Crystal  System  Functional  Remark  Infrared intensity per cell for polarization perpendicular to the surface [km/mol]
β-Si3N4(0001) with 6.0 NH2 and 6.0 NH per nm²  band of the skeletal bend at CH bonded to two C and Hf (mixed with the bend of CH bonded to two C and Hf; 2 modes per cell) at the reacting site after the step N-H* + Hf(MeCp)2Me(OMe) → N-Hf(MeCp)2(OMe)* + CH4, 1.5 nm² cell  DFT (PBEsol)  not checked against measurements; the product may have lower forms  0.9